compound; system; theory; remark; transition level below conduction band (+2/+1) [eV]; transition level above valence band (+2/+1) [eV]
peroxide-type STH defect (q = +2) in a-InGaZnO4 (low density, 5.53 g cm⁻³); on atoms within a few Å of an O site at the top of the valence band, originally bonded to Ga at 1.83 Å, Zn at 1.90 Å, Zn at 1.91 Å; r²SCAN; "a learned potential made the glass; not checked against measurements, and a related check on crystals missed; a single hole may be bound too weakly; one site in one model; the holes would rather be in the valence band"; 2.07; -0.55